## OH-terminated amorphous SiO₂ (4.1 OH nm⁻²), reaction O-H* + MoCl5 → O-MoCl4* + HCl at a full inhibitor layer of phenylphosphonic acid (bound by PhPO3H2 + OH* → PC6H6O3* + H2O; 3.4 per nm²), cell footprint 1.45 nm², gas pressure set to 10 Pa
transition-state theory on r2SCAN+rVV10 results
remark: not checked against measurements; from a constrained structure, not a true saddle; one patch of a glass that a learned potential made; the final products' energy is unknown; the slab has a lower form; with estimated vibrations
lg(r_net / s⁻¹) per site, competing pathways excluded, T = 250 °C: -35.1
lg(r_net / s⁻¹) per site, competing pathways excluded, T = 400 °C: -27.4
lg(r_net / s⁻¹) per site, competing pathways excluded, T = 550 °C: -22.5

## W(110) (clean surface), reaction C6H9* + H2O → hexyne + OH* at a full inhibitor layer of 3-hexyne (bound by hexyne → C6H9* + ½ H2; 3.4 per nm²), cell footprint 1.48 nm², gas pressure set to 10 Pa
transition-state theory on optB88-vdW//r2SCAN+rVV10 results
remark: r2SCAN+rVV10 missed its lab check on layers' densities and losses; the loss may only thin the layer
lg(r_net / s⁻¹) per site, competing pathways excluded, T = 150 °C: -15.7
lg(r_net / s⁻¹) per site, competing pathways excluded, T = 250 °C: -11.0
lg(r_net / s⁻¹) per site, competing pathways excluded, T = 350 °C: -8.0
lg(r_net / s⁻¹) per site, competing pathways excluded, T = 450 °C: -5.8

## amorphous Si₃N₄ with 4.3 NH₂ and 4.3 NH per 100 Å² of surface, reaction N-H* + Ru(EtCp)2 → N-Ru(EtCp)* + EtCpH (Ru(EtCp)2 = bis(ethylcyclopentadienyl)ruthenium) at a full inhibitor layer of butanal (bound by butanal → C4H8O*; 0.9 per nm²), cell footprint 1.16 nm², gas pressure set to 10 Pa
transition-state theory on optB88-vdW//r2SCAN+rVV10 results
remark: not checked against measurements; its edge-sharing tetrahedra may be unusually reactive; one patch of a glass that a learned potential made; the slab has a lower form; with estimated vibrations
lg(r_net / s⁻¹) per site, competing pathways excluded, T = 150 °C: -14.4
lg(r_net / s⁻¹) per site, competing pathways excluded, T = 250 °C: -11.6
lg(r_net / s⁻¹) per site, competing pathways excluded, T = 350 °C: -10.0